DFT results

Crystal & Symmetry & Case & Functional & Remark & Overall energy of reaction per atom etched [eV] \\
\hline
α-AlF$_3$(01-12) with a single AlF$_3$ ad-unit & - & reaction Al* + 3 F* + 2 CH3CN(g) → AlF3(CH3CN)2(g) at the added Al atom (originally bonded to 5 F), 1.92 nm² surface cell & r2SCAN+rVV10 & not checked against measurements & 1.55 \\
bulk solid phase of CuCl$_2$ & C2/m & etch reaction CuCl2(s) + 2 Hacnac(g) → Cu(acnac)2(g) + 2 HCl(g) (acnac = 4-iminopent-2-en-2-olate) & r2SCAN+rVV10 & - & 1.45 \\
fluorinated bixbyite Y2O3(111), with 3.1 F per nm² & - & reaction Y* + 3 F* + HI(g) → Y vacancy + YF2I(g) + HF(g) at a top Y atom (originally bonded to 3 O and 3 F), 1.94 nm² cell & RPBE//r2SCAN+rVV10 & r2SCAN+rVV10 missed its lab check on which materials etch & 6.18 \\
GaF$_3$(01-12) at its fivefold site & - & reaction Ga* + 3 F* + CH3CN(g) → Ga vacancy + GaF3(CH3CN)(g) at a top Ga atom (originally bonded to 5 F), 2.01 nm² surface cell & HSE06-D3(BJ)//r2SCAN+rVV10 & not checked against measurements & 3.03 \\
fluorinated rutile SnO$_2$(110) (9.3 F/nm²) & - & reaction Sn* + 4 F* + 2 Si(CH3)3(OCH3)(g) → Sn vacancy + SnF2(OCH3)2(g) + 2 SiF(CH3)3(g) at a top Sn atom (originally bonded to 5 O and 1 F), 1.29 nm² surface cell & RPBE//r2SCAN+rVV10 & r2SCAN+rVV10 missed its lab check on which materials etch; its electronic state is in doubt; sensitive to the slab's thickness & 2.02 \\
CrF$_3$(01-12) at its fivefold site & - & reaction Cr* + 3 F* + 3 SiCl4(g) → Cr vacancy + CrCl3(g) + 3 SiFCl3(g) at a top Cr atom (originally bonded to 5 F), 1.27 nm² surface cell & r2SCAN+rVV10 & this method missed its lab check on which materials etch; includes a rearrangement of the surface & 4.29 \\
HfF4(-111) & - & reaction Hf* + 4 F* + 2 SiH4(g) → Hf vacancy + HfH2F2(g) + 2 SiH3F(g) at a top Hf atom (originally bonded to 6 F), 1.78 nm² cell & r2SCAN+rVV10 & this method missed its lab check on which materials etch & 5.15 \\
fluorinated monoclinic HfO2(-111), with 18.3 F per nm² & - & reaction Hf* + 4 F* + 3 CH3OH(g) → Hf vacancy + HfF(OCH3)3(g) + 3 HF(g) at a top Hf atom (originally bonded to 6 F; already out on the surface, 6.3 Å from its lattice site), in a rebuilt form of the surface, 1.31 nm² cell & rev-vdW-DF2//r2SCAN+rVV10 & r2SCAN+rVV10 missed its lab check on which materials etch; the surface has many rebuilt forms, and lower ones may exist; the surface is metastable, as it has a lower form & 3.25 \\
MgCl$_2$ (10-14) & - & reaction Mg* + 2 Cl* + 2 H2O(g) → Mg vacancy + Mg(OH)2(g) + 2 HCl(g) at a top Mg atom (originally bonded to 5 Cl), 1.56 nm² surface cell & r2SCAN+rVV10 & this method missed its lab check on which materials etch & 5.15 \\
bulk solid phase of SrF$_2$ & Fm-3m & etch reaction SrF2(s) + 2 HCOOH(g) → Sr(HCOO)2(g) + 2 HF(g) & ωB97M-V//r2SCAN+rVV10 & only r2SCAN+rVV10 has a lab check's verdict & 3.76 \\
fluorinated bixbyite In2O3(111), with 3.4 F per nm² & - & reaction In* + 3 F* + THF(g) → In vacancy + InF3(THF)(g) at a top In atom (originally bonded to 3 O and 3 F), 1.78 nm² cell & RPBE//r2SCAN+rVV10 & not checked against measurements & 3.01 \\
NiF$_2$ (110) & - & reaction Ni* + 2 F* + 2 NH3(g) → Ni vacancy + NiF2(NH3)2(g) at a top Ni atom (originally bonded to 5 F), 1.20 nm² surface cell & ωB97M-V//r2SCAN+rVV10 & not checked against measurements; a structure isn't fully relaxed; another spin state is close in energy & 3.33 \\
pristine α-Al$_2$O$_3$(0001) & - & reaction Al* + 3 CH3SH(g) → Al vacancy holding 3 H + Al(SCH3)3(g) at a top Al atom (originally bonded to 3 O), 1.37 nm² surface cell & rev-vdW-DF2//r2SCAN+rVV10 & r2SCAN+rVV10 missed its lab check on which materials etch & 0.30 \\
bulk solid phase of BaF$_2$ & Fm-3m & etch reaction BaF2(s) + HNMe2(g) → BaF(NMe2)(g) + HF(g) & r2SCAN+rVV10 & - & 5.74 \\
fluorinated anatase TiO$_2$(101), with 10.3 F per nm² & - & reaction Ti* + 4 F* + 2 Ga(NMe2)3(g) → Ti vacancy + TiF2(NMe2)2(g) + 2 GaF(NMe2)2(g) at a top Ti atom (originally bonded to 4 O and 2 F), 1.16 nm² surface cell & RPBE//r2SCAN+rVV10 & r2SCAN+rVV10 missed its lab check on which materials etch & 1.32 \\